Relaxed structures from a DFT study of interstitial Cu at the In core of the Lomer edge dislocation in InP (F-43m)

They can include metastable forms and reference structures, such as a clean host or a free molecule. Learned potentials proposed many of the starting structures, and made any amorphous part.

The defect in the dipole's cell (CuIn280P280, net moment 0.1 μB), relaxed in r2SCAN:
561
Lattice="20.6708 -20.9767 -2.0937 20.6722 20.9767 2.0832 0 0 16.707" pbc="T T T"
In 20.7 -18.761 -0.006
P 22.864 -17.258 -0.006
P 18.733 -17.201 -0.005
In 21.264 -12.77 -0.005
In 25.397 -12.798 -0.007
In 17.206 -12.645 -0.004
In 13.131 -12.45 -0.003
P 23.347 -11.259 -0.006
P 27.552 -11.346 -0.008
P 19.282 -11.202 -0.005
P 11.021 -11.097 -0.003
P 15.229 -11.096 -0.003
In 8.946 -6.926 0.001
In 13.085 -6.912 0
In 17.189 -6.833 -0.003
In 21.204 -6.742 -0.006
In 25.361 -6.733 -0.007
In 29.586 -6.653 -0.008
In 33.795 -6.653 -0.008
P 11.007 -5.523 0
P 6.924 -5.447 0
P 15.107 -5.434 -0.004
P 19.126 -5.23 -0.005
P 23.238 -5.225 -0.006
P 27.417 -5.175 -0.007
P 35.964 -5.175 -0.009
P 31.691 -5.065 -0.008
In 12.439 -1.235 -0.023
In 5.669 -0.874 -0.017
In 16.34 -0.851 -0.007
In 1.546 -0.773 -0.002
In 20.484 -0.767 -0.006
In 24.69 -0.734 -0.006
In 38.691 -0.734 -0.01
In 28.961 -0.647 -0.008
In 34.422 -0.648 -0.008
P 20.223 -20.204 2.083
In 23.123 -15.783 2.083
In 19.005 -15.738 2.084
P 25.276 -14.306 2.083
P 21.113 -14.246 2.083
P 17.116 -14.079 2.084
In 19.297 -9.755 2.083
In 23.366 -9.757 2.083
In 27.549 -9.795 2.082
In 11.022 -9.698 2.086
In 15.215 -9.692 2.084
P 8.92 -8.33 2.087
P 13.116 -8.32 2.085
P 17.27 -8.254 2.084
P 25.452 -8.254 2.082
P 21.313 -8.22 2.083
P 29.618 -8.209 2.081
In 11.065 -4.118 2.086
In 7.042 -4.035 2.086
In 14.995 -4.021 2.085
In 18.907 -3.769 2.084
In 23.02 -3.739 2.082
In 27.266 -3.66 2.082
In 36.113 -3.661 2.079
In 31.691 -3.511 2.081
P 9.063 -2.58 2.086
P 12.988 -2.557 2.085
P 5.236 -2.299 2.087
P 16.795 -2.281 2.084
P 20.883 -2.22 2.083
P 25.046 -2.205 2.083
P 38.333 -2.205 2.078
P 29.362 -2.111 2.081
P 34.019 -2.111 2.08
Cu 8.294 -0.408 2.086
In 13.575 2.002 2.085
In 4.2 2.167 2.088
In 8.567 2.228 2.086
In 17.842 2.183 2.084
In 22.016 2.214 2.084
In 26.099 2.254 2.082
In 37.289 2.254 2.079
In 29.917 2.757 2.082
In 33.47 2.756 2.079
P 11.055 3.266 2.086
P 6.437 3.643 2.087
P 15.594 3.62 2.085
P 19.859 3.72 2.084
P 23.984 3.773 2.083
P 27.81 4.072 2.082
P 35.577 4.072 2.079
P 31.694 4.472 2.081
In 8.944 8.025 2.086
In 13.102 8.023 2.085
In 17.318 8.174 2.085
In 21.449 8.203 2.083
In 25.506 8.328 2.083
In 29.584 8.525 2.081
P 11.023 9.611 2.086
P 15.164 9.63 2.085
P 19.366 9.715 2.084
P 23.431 9.773 2.083
P 27.483 9.877 2.081
In 25.513 14.134 2.083
In 17.347 14.24 2.084
In 21.499 14.228 2.082
P 19.47 15.749 2.083
P 23.578 15.739 2.08
In 20.701 -18.761 4.172
P 22.862 -17.259 4.17
P 18.733 -17.202 4.172
In 21.264 -12.771 4.172
In 25.396 -12.799 4.174
In 17.206 -12.645 4.171
In 13.131 -12.451 4.173
P 23.347 -11.26 4.172
P 27.552 -11.347 4.171
P 19.282 -11.202 4.171
P 11.021 -11.098 4.175
P 15.229 -11.096 4.171
In 8.946 -6.926 4.172
In 13.085 -6.912 4.17
In 17.189 -6.833 4.172
In 21.205 -6.742 4.172
In 25.361 -6.733 4.171
In 29.586 -6.653 4.17
In 33.795 -6.653 4.17
P 11.007 -5.523 4.171
P 6.925 -5.447 4.173
P 15.107 -5.434 4.173
P 19.126 -5.23 4.173
P 23.238 -5.225 4.171
P 27.417 -5.175 4.17
P 35.964 -5.175 4.168
P 31.69 -5.065 4.169
In 12.439 -1.235 4.194
In 5.67 -0.874 4.192
In 16.34 -0.851 4.175
In 1.546 -0.773 4.178
In 20.484 -0.767 4.172
In 24.69 -0.734 4.171
In 38.691 -0.734 4.167
In 28.961 -0.647 4.169
In 34.423 -0.648 4.168
P 7.902 0.616 4.152
P 14.125 0.622 4.181
P 3.736 0.736 4.18
P 18.297 0.74 4.173
P 22.487 0.77 4.172
P 26.696 0.836 4.171
P 36.689 0.837 4.167
P 30.576 1.377 4.17
P 32.809 1.377 4.168
In 11.032 4.846 4.19
In 6.654 5.128 4.189
In 15.395 5.11 4.176
In 19.593 5.193 4.173
In 23.71 5.237 4.171
In 27.696 5.505 4.171
In 35.69 5.505 4.167
In 31.693 5.824 4.169
P 8.921 6.457 4.177
P 13.134 6.457 4.176
P 17.437 6.666 4.173
P 21.602 6.73 4.172
P 25.598 6.896 4.171
P 29.588 7.135 4.17
P 33.798 7.136 4.168
In 11.021 11.174 4.176
In 15.163 11.18 4.175
In 19.343 11.215 4.173
In 23.411 11.216 4.171
In 27.493 11.276 4.17
P 17.259 12.721 4.173
P 25.438 12.716 4.171
P 13.093 12.767 4.175
P 21.395 12.753 4.172
In 19.684 17.233 4.172
In 23.791 17.194 4.171
P 21.822 18.752 4.171
In 9.706 -1.239 4.301
P 20.23 -20.206 6.26
In 23.124 -15.784 6.259
In 19.005 -15.738 6.26
P 25.284 -14.319 6.256
P 21.115 -14.247 6.259
P 17.117 -14.079 6.259
In 19.297 -9.755 6.259
In 23.367 -9.758 6.261
In 27.549 -9.796 6.259
In 11.021 -9.695 6.262
In 15.215 -9.691 6.258
P 8.921 -8.325 6.262
P 13.117 -8.319 6.257
P 17.271 -8.254 6.26
P 25.452 -8.255 6.259
P 21.315 -8.221 6.26
P 29.619 -8.209 6.258
In 11.023 -4.141 6.278
In 7.035 -4.041 6.265
In 14.993 -4.025 6.267
In 18.905 -3.768 6.261
In 23.02 -3.738 6.259
In 27.266 -3.659 6.259
In 36.115 -3.66 6.256
In 31.691 -3.51 6.257
P 9.053 -2.61 6.313
P 12.975 -2.594 6.277
P 5.238 -2.297 6.279
P 16.793 -2.283 6.264
P 20.883 -2.22 6.261
P 25.046 -2.205 6.26
P 38.335 -2.205 6.256
P 29.362 -2.111 6.258
P 34.02 -2.111 6.257
In 8.544 2.041 6.274
In 13.556 2.014 6.269
In 4.21 2.181 6.268
In 17.839 2.183 6.263
In 22.015 2.214 6.261
In 26.098 2.254 6.259
In 37.29 2.254 6.256
In 29.917 2.757 6.259
In 33.47 2.756 6.256
P 11.038 3.22 6.257
P 6.468 3.602 6.254
P 15.592 3.616 6.263
P 19.857 3.719 6.261
P 23.983 3.773 6.26
P 27.809 4.072 6.259
P 35.577 4.072 6.256
P 31.694 4.472 6.257
In 8.944 8.021 6.269
In 13.102 8.02 6.268
In 17.318 8.173 6.263
In 21.449 8.203 6.261
In 25.506 8.328 6.26
In 29.584 8.525 6.258
P 11.022 9.609 6.264
P 15.163 9.629 6.264
P 19.365 9.714 6.261
P 23.431 9.773 6.261
P 27.483 9.876 6.259
In 25.513 14.134 6.258
In 17.347 14.241 6.262
In 21.5 14.228 6.262
P 19.47 15.749 6.262
P 23.578 15.739 6.262
In 20.701 -18.76 8.348
P 22.861 -17.259 8.347
P 18.732 -17.201 8.349
In 21.266 -12.772 8.347
In 25.401 -12.809 8.346
In 17.207 -12.646 8.347
In 13.132 -12.449 8.349
P 27.553 -11.351 8.346
P 23.352 -11.265 8.347
P 19.283 -11.203 8.347
P 11.021 -11.097 8.35
P 15.23 -11.096 8.346
In 21.206 -6.742 8.348
In 25.362 -6.733 8.347
In 29.586 -6.652 8.346
In 33.797 -6.653 8.346
P 19.129 -5.23 8.349
P 23.239 -5.224 8.348
P 27.417 -5.174 8.347
P 35.966 -5.175 8.345
P 31.691 -5.065 8.346
In 20.48 -0.766 8.349
In 24.689 -0.733 8.348
In 38.696 -0.733 8.343
In 28.961 -0.647 8.346
In 34.424 -0.647 8.345
P 7.94 0.619 8.34
P 18.292 0.738 8.349
P 22.485 0.77 8.349
P 26.695 0.836 8.348
P 36.691 0.837 8.344
P 30.576 1.377 8.347
P 32.809 1.377 8.345
In 23.709 5.236 8.348
In 27.696 5.505 8.347
In 35.69 5.505 8.344
In 31.694 5.824 8.346
P 21.601 6.729 8.348
P 25.597 6.895 8.348
P 29.589 7.135 8.346
P 33.798 7.136 8.345
In 23.414 11.218 8.349
In 27.496 11.28 8.346
P 25.44 12.719 8.348
In 8.947 -6.926 8.354
In 13.098 -6.925 8.353
In 17.195 -6.837 8.351
P 11.022 -5.55 8.359
P 6.926 -5.446 8.358
P 15.114 -5.441 8.354
In 9.659 -1.219 8.37
In 12.398 -1.225 8.356
In 1.562 -0.766 8.354
In 5.722 -0.846 8.354
In 16.327 -0.847 8.351
P 14.112 0.615 8.352
P 3.754 0.736 8.354
In 11.024 4.814 8.358
In 6.659 5.101 8.351
In 15.391 5.108 8.353
In 19.592 5.192 8.35
P 8.921 6.443 8.351
P 13.125 6.444 8.351
P 17.436 6.664 8.351
In 11.021 11.173 8.353
In 15.163 11.18 8.352
In 19.344 11.216 8.35
P 17.26 12.721 8.351
P 13.093 12.767 8.352
P 21.397 12.753 8.351
In 19.687 17.236 8.35
In 23.795 17.199 8.352
P 21.825 18.754 8.351
P 20.23 -20.206 10.436
In 23.124 -15.783 10.435
In 19.005 -15.737 10.437
P 25.284 -14.318 10.437
P 21.114 -14.246 10.436
P 17.116 -14.077 10.437
In 19.301 -9.758 10.437
In 23.369 -9.759 10.434
In 27.55 -9.796 10.432
In 11.022 -9.697 10.439
In 15.222 -9.699 10.438
P 8.919 -8.332 10.44
P 13.124 -8.331 10.438
P 17.275 -8.258 10.438
P 25.453 -8.255 10.434
P 21.316 -8.221 10.435
P 29.619 -8.21 10.433
In 11.023 -4.132 10.439
In 7.056 -4.019 10.44
In 14.987 -4.019 10.438
In 18.904 -3.767 10.437
In 23.02 -3.738 10.436
In 27.266 -3.659 10.435
In 36.117 -3.659 10.433
In 31.692 -3.51 10.434
P 9.07 -2.584 10.439
P 12.973 -2.583 10.439
P 5.253 -2.279 10.441
P 16.792 -2.282 10.438
P 20.882 -2.22 10.437
P 25.046 -2.205 10.436
P 38.338 -2.205 10.432
P 29.362 -2.111 10.434
P 34.021 -2.111 10.434
In 8.509 2.013 10.439
In 13.543 2.012 10.438
In 4.211 2.183 10.441
In 17.835 2.183 10.437
In 22.014 2.215 10.437
In 26.098 2.254 10.436
In 37.289 2.255 10.432
In 29.917 2.757 10.436
In 33.47 2.757 10.433
P 11.024 3.207 10.439
P 6.462 3.608 10.44
P 15.586 3.612 10.438
P 19.855 3.718 10.438
P 23.983 3.773 10.437
P 27.809 4.072 10.436
P 35.577 4.072 10.433
P 31.693 4.472 10.434
In 8.944 8.013 10.44
In 13.099 8.014 10.439
In 17.317 8.173 10.438
In 21.449 8.203 10.437
In 25.507 8.328 10.436
In 29.584 8.526 10.434
P 11.021 9.605 10.439
P 15.161 9.626 10.439
P 19.365 9.714 10.438
P 23.431 9.772 10.436
P 27.483 9.877 10.434
In 25.517 14.135 10.439
In 17.349 14.242 10.439
In 21.503 14.231 10.439
P 23.583 15.741 10.441
P 19.473 15.751 10.439
In 20.7 -18.761 12.524
P 22.862 -17.258 12.524
P 18.733 -17.201 12.525
In 21.265 -12.771 12.525
In 25.396 -12.799 12.519
In 17.206 -12.646 12.527
In 13.131 -12.449 12.528
P 23.348 -11.26 12.523
P 27.552 -11.347 12.521
P 19.283 -11.202 12.526
P 11.021 -11.097 12.529
P 15.23 -11.096 12.53
In 8.947 -6.926 12.526
In 13.098 -6.925 12.524
In 17.195 -6.836 12.525
In 21.207 -6.742 12.524
In 25.362 -6.733 12.523
In 29.587 -6.653 12.522
In 33.796 -6.653 12.521
P 11.022 -5.55 12.52
P 6.926 -5.446 12.522
P 15.115 -5.44 12.523
P 19.129 -5.23 12.524
P 23.239 -5.225 12.524
P 27.418 -5.174 12.523
P 35.966 -5.175 12.521
P 31.691 -5.065 12.522
In 9.659 -1.219 12.508
In 12.398 -1.225 12.522
In 1.562 -0.766 12.529
In 5.722 -0.846 12.528
In 16.327 -0.847 12.524
In 20.48 -0.766 12.525
In 24.689 -0.733 12.525
In 38.696 -0.733 12.52
In 28.961 -0.647 12.523
In 34.424 -0.647 12.522
P 7.94 0.619 12.539
P 14.112 0.615 12.524
P 3.754 0.736 12.53
P 18.292 0.738 12.525
P 22.485 0.77 12.525
P 26.695 0.836 12.524
P 36.691 0.837 12.521
P 30.576 1.377 12.524
P 32.809 1.377 12.521
In 11.024 4.814 12.52
In 6.659 5.101 12.53
In 15.392 5.108 12.524
In 19.592 5.193 12.525
In 23.71 5.237 12.525
In 27.697 5.506 12.524
In 35.69 5.506 12.521
In 31.694 5.825 12.522
P 8.921 6.443 12.528
P 13.125 6.444 12.527
P 17.436 6.664 12.526
P 21.602 6.729 12.525
P 25.598 6.897 12.525
P 29.589 7.137 12.523
P 33.798 7.137 12.522
In 11.021 11.173 12.526
In 15.163 11.18 12.526
In 19.343 11.215 12.526
In 23.412 11.215 12.525
In 27.494 11.276 12.524
P 17.26 12.721 12.526
P 25.438 12.713 12.524
P 13.094 12.767 12.527
P 21.396 12.752 12.525
In 19.693 17.238 12.526
In 23.811 17.211 12.525
P 21.832 18.757 12.525
P 20.223 -20.204 14.613
In 23.123 -15.783 14.611
In 19.005 -15.738 14.614
P 25.276 -14.306 14.61
P 21.114 -14.246 14.614
P 17.116 -14.079 14.615
In 19.297 -9.755 14.614
In 23.367 -9.757 14.612
In 27.549 -9.795 14.61
In 11.021 -9.695 14.616
In 15.215 -9.691 14.618
P 8.921 -8.325 14.618
P 13.117 -8.319 14.62
P 17.27 -8.254 14.615
P 25.452 -8.254 14.612
P 21.314 -8.22 14.613
P 29.619 -8.209 14.61
In 11.023 -4.141 14.6
In 7.036 -4.041 14.615
In 14.993 -4.024 14.61
In 18.905 -3.768 14.612
In 23.02 -3.739 14.612
In 27.266 -3.66 14.612
In 36.114 -3.66 14.609
In 31.691 -3.511 14.611
P 9.053 -2.61 14.566
P 12.975 -2.594 14.601
P 5.239 -2.297 14.603
P 16.793 -2.283 14.611
P 20.883 -2.22 14.613
P 25.047 -2.205 14.613
P 38.335 -2.205 14.608
P 29.362 -2.111 14.611
P 34.02 -2.111 14.61
In 8.545 2.041 14.605
In 13.556 2.014 14.607
In 4.209 2.182 14.615
In 17.839 2.183 14.612
In 22.015 2.215 14.613
In 26.098 2.254 14.612
In 37.29 2.255 14.609
In 29.917 2.757 14.612
In 33.47 2.757 14.609
P 11.038 3.22 14.621
P 6.469 3.601 14.627
P 15.592 3.616 14.613
P 19.858 3.719 14.614
P 23.983 3.773 14.613
P 27.81 4.072 14.612
P 35.577 4.073 14.609
P 31.694 4.472 14.61
In 8.944 8.021 14.61
In 13.102 8.02 14.61
In 17.318 8.173 14.614
In 21.449 8.203 14.614
In 25.507 8.328 14.614
In 29.584 8.526 14.612
P 11.023 9.609 14.614
P 15.163 9.629 14.614
P 19.365 9.714 14.614
P 23.431 9.772 14.614
P 27.483 9.877 14.614
In 25.517 14.136 14.609
In 17.349 14.241 14.614
In 21.503 14.231 14.612
P 23.582 15.741 14.608
P 19.472 15.75 14.613
In 9.706 -1.239 16.579
P 7.902 0.616 16.727
P 14.125 0.622 16.696
P 3.736 0.737 16.703
P 18.298 0.741 16.701
P 22.487 0.771 16.702
P 26.696 0.836 16.701
P 36.689 0.838 16.697
P 30.576 1.377 16.7
P 32.809 1.377 16.698
In 11.032 4.846 16.689
In 6.654 5.128 16.692
In 15.394 5.11 16.7
In 19.593 5.193 16.702
In 23.71 5.236 16.701
In 27.697 5.505 16.701
In 35.69 5.505 16.698
In 31.694 5.824 16.699
P 8.92 6.457 16.702
P 13.134 6.457 16.701
P 17.437 6.665 16.703
P 21.602 6.729 16.702
P 25.598 6.896 16.702
P 29.589 7.135 16.7
P 33.798 7.136 16.699
In 11.021 11.174 16.703
In 15.163 11.18 16.703
In 19.344 11.216 16.702
In 23.414 11.218 16.701
In 27.496 11.28 16.701
P 17.26 12.721 16.702
P 25.44 12.719 16.7
P 13.094 12.767 16.704
P 21.397 12.753 16.7
In 19.687 17.235 16.702
In 23.795 17.199 16.697
P 21.824 18.754 16.699
